Computed values

compound  case  theory  remark  back bonds broken per computational cell
AlN(10-10), with one F on each top Al and one H on each top N, after replacing 4.3 N per nm² by 3 F each  0.93 nm² cell  r2SCAN+rVV10  a rebuilt layer, which a real surface needn't reach  4
HF-adsorbed α-cristobalite SiO2(101) (1.2 molecules/nm² on a surface already bearing 4.9 F/nm²)  1.63 nm² cell  r2SCAN+rVV10  a rebuilt layer, which a real surface needn't reach  2
a rearranged form of bare monoclinic HfO2(001), after replacing 2.8 O per nm² by 2 F each  1.05 nm² cell  r2SCAN+rVV10  -  0.0
Si(100) slab with HF uptake of 1.7 molecules per square nanometre, built from the bare p(2×2) surface with buckled dimers  1.18 nm² cell  r2SCAN+rVV10  -  0.0